{"formula": "Ba3 F4 P2", "sg": "C2221", "xc": "DFT-HSE06", "theoretical E_gap [eV]": 1.3}
{"formula": "Ag2 Ge1 Hg1 Te4 (001)", "sg": "I-4", "xc": "r2SCAN+D4", "remark": "may be polar", "surface energy σ [J/m^2]": 0.4}
{"formula": "Li1 Ni3 O6", "sg": "C2/m", "xc": "r2SCAN+U+rVV10", "modulus of rigidity (G) [GPa]": 54, "Young's modulus [GPa]": 135}
{"formula": "Mn1 O5 V2", "sg": "C2/c", "xc": "r2SCAN+U", "largest site-resolved magnetic moment [μ_B]": 4.16, "net magnetization [T]": 0.00, "energy change from FM to the most stable non-FM ordering [meV per magnetic atom]": -34}
{"formula": "CoV3W2Te12", "sg": "P3m1", "xc": "DFT-r2SCAN", "modulus of rigidity (G) [GPa]": 17, "Young's modulus [GPa]": 42}
{"formula": "Na1 Ni1 O4 P1", "sg": "Fdd2", "case": "transition: Néel", "xc": "HSE06 fit to orders", "paramagnetic Curie temperature θ_p by energy-mapping analysis with HSE06 [K]": -45}
{"formula": "wurtzite CoO", "xc": "r2SCAN+U+rVV10", "density [g/cc]": 5.26, "expt.": "CoO (rock salt, Fm-3m): density 6.438 g/cm³ (299 K, X-ray density)"}
{"formula": "Ir1 Sc1 Si1", "sg": "Pnma", "xc": "DFT-r2SCAN", "total magnetic moment per atom [μ_B/atom]": 0.0}
{"formula": "Al1 Mo5 O9", "sg": "P-3", "xc": "r2SCAN+U", "theoretical smallest direct gap [eV]": 3.12}
{"formula": "F9 Li1 Mn2", "sg": "P321", "xc": "DFT-HSE06", "enthalpy of formation [eV/atom]": -2.5}
{"formula": "Zn3Ge3N4", "sg": "P1", "xc": "DFT-r2SCAN", "density [g/cc]": 6.04, "energy relative to competing phases [meV/atom]": 56, "E_coh [eV/atom]": 3.73, "electronic density of states at the Fermi level N(E_F) [per eV per atom]": 0.03}
{"formula": "Br6 Cs2 Er1 In1", "sg": "C2/c", "xc": "r2SCAN+rVV10", "density [g/cc]": 4.61, "energy relative to competing phases [meV/atom]": 11}
{"formula": "CrSi2", "sg": "I4/mmm", "xc": "DFT-r2SCAN", "theoretical E_gap [eV]": 0.0, "expt.": "CrSi2 (P6222): band gap 0.3 eV (300 K)"}
{"formula": "B1 PbSe", "xc": "G0W0 with spin-orbit coupling", "theoretical E_gap [eV]": 0.3, "expt.": "band gap 0.28 eV (cubic, direct)"}
{"formula": "O4 Si1 Zn2 (011)", "sg": "Imma", "xc": "DFT-r2SCAN", "surface energy σ [J/m^2]": 0.8}
{"formula": "Os1 Rh1 S5 Y1", "sg": "C2/m", "xc": "r2SCAN+rVV10", "remark": "the magnetic order is undecided", "largest site-resolved magnetic moment [μ_B]": 0.34, "net magnetization [T]": 0.00, "magnitude of the spin polarization at the Fermi level [%]": 0.00, "energy change from FM to the most stable non-FM ordering [meV per magnetic atom]": 0.0}
{"formula": "Ag1 C1 Cu1", "sg": "P-3", "xc": "DFT-r2SCAN", "total magnetic moment per atom [μ_B/atom]": 0.0}
{"formula": "Cu1 K1 O2", "sg": "Fd-3m", "xc": "r2SCAN+U", "largest site-resolved magnetic moment [μ_B]": 0.84, "net magnetization [T]": 0.48, "energy change from FM to the most stable non-FM ordering [meV per magnetic atom]": 42}
{"formula": "AlSnAsO4", "sg": "P21", "xc": "r2SCAN+rVV10", "enthalpy of formation [eV/atom]": -2.0}
{"formula": "Mg1 Se6 Ti3", "sg": "C2/m", "xc": "r2SCAN+rVV10", "remark": "the magnetic order is undecided", "largest site-resolved magnetic moment [μ_B]": 0.58, "net magnetization [T]": 0.00, "magnitude of the spin polarization at the Fermi level [%]": 0.00, "energy change from FM to the most stable non-FM ordering [meV per magnetic atom]": -1}
{"formula": "Gd1 I5 Ru1 Y3", "sg": "P42/nnm", "xc": "DFT-r2SCAN", "bulk modulus K [GPa]": 22}
{"formula": "Al1 Ni18 O38", "sg": "R-3", "xc": "DFT-r2SCAN", "total magnetic moment per atom [μ_B/atom]": 0.0}
{"formula": "Au5 B3 O12", "sg": "Pccm", "case": "no spin", "xc": "DFT-r2SCAN", "enthalpy of formation [eV/atom]": -0.9}
{"formula": "Fe3 Ni1", "sg": "P63/mmc", "xc": "DFT-r2SCAN", "volume [Å³ per atom]": 12}